{"compound": "RuNb3O8", "space_group": "#148", "method": "PBEsol", "volume [Å³ per atom]": 10.3}
{"compound": "SrCdF4", "space_group": "R-3m", "method": "PBE", "volume [Å³ per atom]": 15.2}